Simulation summary

## SiH4* → SiH3* + H* reaction on dmap-precovered (1.9 dmap/nm²) NiSi(111) with Ni/Si termination, 1.54 nm² cell, dmap: 1-dimethylamino-2-propoxide
harmonic transition-state theory on optB88-vdW//rev-vdW-DF2 results
remark: the same calculation in rev-vdW-DF2 missed its lab check on clean surfaces' barriers; the layer rearranges into a lower form than its reference; the layer has a lower arrangement that the search missed
log10 of the backward rate constant in site⁻¹ s⁻¹ at 300 °C and unit coverages: -0.8

## reaction Ir(MeCp)(chd)* → Ir(cyclo[CH2CHCHCHCHCH])(MeCp)* + H* on Ir(111), chd: 1,3-cyclohexadiene
harmonic transition-state theory on r2SCAN+rVV10//rev-vdW-DF2 results
remark: the same calculation in rev-vdW-DF2 missed its lab check on barriers; an adsorbate's ring lies on the surface, and has nearly left its metal
log10 of the backward rate constant in site⁻¹ s⁻¹ at 300 °C and unit coverages: -18.6

## reaction Co(EtCp)2* + O* → Co(cyclo[C(CHCH3)CHCHCHCH])(EtCp)* + OH* on Co(0001)
harmonic transition-state theory on rev-vdW-DF2 results
remark: this method missed its lab check on barriers; an adsorbate's ring lies on the surface, and has nearly left its metal; no saddle, and the path may rise further
log10 of the backward rate constant in site⁻¹ s⁻¹ at 300 °C and unit coverages: -2.0

## the reaction SiH3CH3* → SiH2CH3* + H* on Ru/Si-terminated CsCl-type RuSi(110) precovered with 3.1 PF3 per nm², 0.97 nm² cell
harmonic transition-state theory on optB88-vdW//rev-vdW-DF2 results
remark: the same calculation in rev-vdW-DF2 missed its lab check on clean surfaces' barriers
log10 of the backward rate constant in site⁻¹ s⁻¹ at 300 °C and unit coverages: 9.2
log10(reaction probability per collision from the gas) at 300 °C, site blocking by the layer ignored: 0.0

## Cl elimination from adsorbed SiCl4 to adsorbed SiCl3 on Si-terminated IrSi(011) (lattice axes b < a < c) carrying 10.2 P/nm², lateral cell area: 1.57 nm²
harmonic transition-state theory on RPBE//rev-vdW-DF2 results
remark: the surface itself rearranges; the layer rearranges into a higher form than its reference, and a lower one may exist; an adsorbed state may be short-lived; DFT didn't follow the whole path
log10 of the backward rate constant in site⁻¹ s⁻¹ at 300 °C and unit coverages: 8.1

## transfer of one nitrogen atom from adsorbed MoN(CO)3 to the Mo/N-terminated β-Mo2N(001) surface to leave adsorbed Mo(CO)3
harmonic transition-state theory on optB88-vdW//rev-vdW-DF2 results
remark: the same calculation in rev-vdW-DF2 missed its lab check on barriers; a ligand is bound by another atom than usual
log10 of the backward rate constant in site⁻¹ s⁻¹ at 300 °C and unit coverages: 8.1

## Si3H8* → SiH3SiHSiH3* + H* step on Si-terminated NbSi2(10-12) at a CH3O precoverage of 7.8 nm⁻², lateral cell area: 1.53 nm²
harmonic transition-state theory on optB88-vdW//rev-vdW-DF2 results
remark: the same calculation in rev-vdW-DF2 missed its lab check on clean surfaces' barriers; the surface itself rearranges; the layer rearranges into a higher form than its reference, and a lower one may exist; the barrier may be too low, as DFT didn't follow the whole path
log10 of the backward rate constant in site⁻¹ s⁻¹ at 300 °C and unit coverages: 8.0

## surface-mediated loss of the CH3C(CH3)O ligand, Ti(CH3C(CH3)O)* → Ti* + CH3C(CH3)O*, on Si/Ti-terminated Ti5Si3(0001)
harmonic transition-state theory on rev-vdW-DF2 results
remark: this method missed its lab check on barriers; the program warned about an electronic state
log10 of the backward rate constant in site⁻¹ s⁻¹ at 300 °C and unit coverages: 8.0

## SiH2I2(ads) → SiH2I(ads) + I(ads) on Ni-terminated δ-Ni2Si(100) (axes b < a < c), Cl-precovered at 5.7 nm⁻², lateral cell area: 1.05 nm²
harmonic transition-state theory on RPBE//rev-vdW-DF2 results
log10 of the backward rate constant in site⁻¹ s⁻¹ at 300 °C and unit coverages: 0.2
log10(reaction probability per collision from the gas) at 300 °C, site blocking by the layer ignored: -9.3

## the reaction HCOOH* → HCOO* + H* on Ru(0001) precovered with 2.9 CH2CHCH2 per nm², 1.02 nm² cell
harmonic transition-state theory on rev-vdW-DF2 results
remark: this method missed its lab check on clean surfaces' barriers
log10 of the backward rate constant in site⁻¹ s⁻¹ at 300 °C and unit coverages: 1.9

## dissociation step *Al(C2H5)3Cl → *Al(C2H5)2Cl + *C2H5 on the (110) facet of RuAl terminated by both Al and Ru
harmonic transition-state theory on rev-vdW-DF2 results
remark: this method missed its lab check on barriers
log10 of the backward rate constant in site⁻¹ s⁻¹ at 300 °C and unit coverages: -1.6

## elementary step CH3CH(CH2)CH3* → CH3C(CH2)CH3* + H* on the Al-terminated (110) surface of Al3Ta at a preadsorbed Al coverage of 17.2 nm⁻², lateral cell area: 1.4 nm²
harmonic transition-state theory on optB88-vdW//rev-vdW-DF2 results
remark: the same calculation in rev-vdW-DF2 missed its lab check on clean surfaces' barriers
log10 of the backward rate constant in site⁻¹ s⁻¹ at 300 °C and unit coverages: 7.8

## reaction of Hf(CH3)* with H* forming Hf* and CH4* on Hf/N-terminated HfN(100)
harmonic transition-state theory on rev-vdW-DF2 results
remark: this method missed its lab check on barriers; the saddle is only one stage's, and another may be higher; DFT didn't follow the whole path
log10 of the backward rate constant in site⁻¹ s⁻¹ at 300 °C and unit coverages: 10.8

## *BH3 → *BH2 + *H on Mo(321) predosed with chlorine to 7.2 atoms nm⁻², lateral cell area: 1.11 nm²
harmonic transition-state theory on rev-vdW-DF2 results
remark: this method missed its lab check on clean surfaces' barriers; the layer rearranges into a higher form than its reference, and a lower one may exist
log10 of the backward rate constant in site⁻¹ s⁻¹ at 300 °C and unit coverages: 8.4

## the reaction NH3* + F* → NH2* + HF* on Rh(111) precovered with 11.9 F per nm², 1.01 nm² cell
harmonic transition-state theory on optB88-vdW//rev-vdW-DF2 results
remark: the same calculation in rev-vdW-DF2 missed its lab check on clean surfaces' barriers; an adsorbed state may be short-lived; the layer rearranges into a higher form than its reference, and a lower one may exist; the barrier may be too high, as the path starts above the reactants' lowest state; the saddle has no imaginary mode on a rigid slab
log10 of the backward rate constant in site⁻¹ s⁻¹ at 300 °C and unit coverages: 0.3

## splitting of adsorbed Ta(NH2)F5 into adsorbed Ta(NH2)F4 and one fluorine adatom on the nitrogen-terminated (10-11) plane of epsilon-phase TaN
harmonic transition-state theory on r2SCAN+rVV10//rev-vdW-DF2 results
remark: the same calculation in rev-vdW-DF2 missed its lab check on barriers
log10 of the backward rate constant in site⁻¹ s⁻¹ at 300 °C and unit coverages: -1.7